DFT results

crystal & space group & case & method & remark & result \\
\hline
V2MoPb & Ama2 & - & DFT (PBEsol) & - & 589 nm reflectivity 61.52 %; n(193 nm) 1.791 \\
CaMn$_{2}$As$_{2}$ & No. 129 & - & r2SCAN meta-GGA & not the ground state & 589 nm reflectivity 38.35 %; n(589 nm) 2.735; n(193 nm) 1.634; 193 nm extinction coefficient 2.061 \\
Mn$_{2}$YO$_{6}$ & No. 162 & - & TASK & - & 589 nm reflectivity 17.07 %; n(589 nm) 2.400; 589 nm extinction coefficient 0.126; n(193 nm) 1.697; 193 nm extinction coefficient 1.008 \\
Ta5Nb3Mn4In4 & I4mm & - & r2SCAN meta-GGA & - & 589 nm reflectivity 57.99 %; n(589 nm) 4.389; 589 nm extinction coefficient 3.571; n(193 nm) 1.325; 193 nm extinction coefficient 2.808 \\
SnPbSeTe & No. 47 & at 2 GPa & r2SCAN meta-GGA & - & 589 nm reflectivity 62.41 %; n(589 nm) 5.480; 589 nm extinction coefficient 4.040; n(193 nm) 1.210; 193 nm extinction coefficient 1.405 \\
CaCu$_{4}$SbAs & No. 65 & at 12 GPa & r2SCAN meta-GGA & - & 589 nm reflectivity 49.40 %; n(589 nm) 3.634; 589 nm extinction coefficient 2.694; n(193 nm) 1.653; 193 nm extinction coefficient 1.979 \\
Nb$_{3}$Co$_{2}$NiSi$_{3}$ & No. 156 & - & r2SCAN meta-GGA & - & 589 nm reflectivity 49.70 %; n(589 nm) 4.829; 589 nm extinction coefficient 2.103; n(193 nm) 1.526; 193 nm extinction coefficient 2.590 \\
CrMn3Ni2 & Amm2 & +2.4% biaxial strain in the (001) plane & DFT-LDA & - & 589 nm reflectivity 72.79 %; n(589 nm) 3.702; 589 nm extinction coefficient 5.684; n(193 nm) 1.023; 193 nm extinction coefficient 2.122 \\